Simulation summary

transition-state theory on r²SCAN+rVV10 predicts that a single Mo adatom on the Ir(100) surface (remark: this method missed its lab check on barriers; the prefactor is assumed, and may be tenfold off) has a single-path rate of place exchange between adatom and surface atom at 25 °C of 2.4e-05 s⁻¹, a single-path rate of place exchange between adatom and surface atom at 100 °C of 0.069 s⁻¹, a single-path rate of place exchange between adatom and surface atom at 250 °C of 590 s⁻¹ and a single-path rate of place exchange between adatom and surface atom at 400 °C of 90000 s⁻¹.
DFT-HSE06 predicts that an interstitial Na atom (Na(i)) in α-quartz SiO2 (#154) (total spin moment of 0 μB in the +1 charge state and 1 μB in the 0 charge state) (remark: one charge is never the lowest (negative U); such energies were too low in their lab check) has a vertical photoionization energy for electron emission from charge state 0 of 3.79 eV and a vertical PL energy, valence band hole captured by the defect at q = 0 of 4.03 eV.
HSE06 at r²SCAN's lattice predicts that interstitial C in zinc-blende SiGe (F-43m) (an ordered alloy, charge +1, C2v symmetry, local vibrational mode: the 2nd highest of 4, mainly a stretch of Ge-C) has a harmonic mode frequency ω (64-site supercell, Brillouin zone sampled at one point) of 725 1/cm.
DFT-r2SCAN gives HfO2:Ti (Pca2₁, Ti on 12.5% of cation sites) ((001) film with εxx = εyy = -2% in the film plane, one quasirandom Hf28Ti4O64 supercell, monodomain, index 1 for the long axis, index 3 for the polarization direction relative to fluorite) (remark: not checked against measurements) an effective piezoelectric coefficient d33,f of a clamped film along the film normal of -1.63 pm/V.
rev-vdW-DF2 predicts that SiH2N(CH3)2/C49-TiSi2(021) (Si-terminated, a < c < b) has a minimum adsorbate–surface N–Si distance of 1.92 Å, a minimum adsorbate–surface Si–Ti distance of 2.63 Å, a minimum Si-Si bond length between adsorbate and surface of 2.77 Å, a minimum adsorbate–surface H–Ti distance of 1.85 Å, a longest intra-adsorbate C-N bond length of 1.50 Å and an internal N-Si bond length of the adsorbate of 1.99 Å.
optB88-vdW//PBE0-D3(BJ) gives the gas-phase reaction H2O2 → 2 OH (remark: not checked against measurements) a ΔHr(T = 298 K) of 229.0 kJ mol⁻¹.
CCSD(T) with measured sublimation enthalpies and rev-vdW-DF2's formation energy of the solid predicts that the reaction Ni(acac)2(g) + 2 SiH3CH3(g) → NiSi2(s) + 2 CH3C(O)CHCCH2(g) + 2 HCHO(g) + 5 H2(g) (acac: acetylacetonate) has a ΔHr at 298 K of 5.55 eV.
DLPNO-CCSD(T)/CBS//B3LYP-D4 plus ωB97M-V/SMD solvation with no outer waters predicts that the reaction [HfF(OH)(H2O)5]²⁺ + HF ⇌ [HfF2(H2O)6]²⁺ in aqueous solution (remark: not checked against measurements, and ωB97M-V/SMD's mean absolute error on binding constants is 8.1 log units) has a log K at 25 °C of 7.6.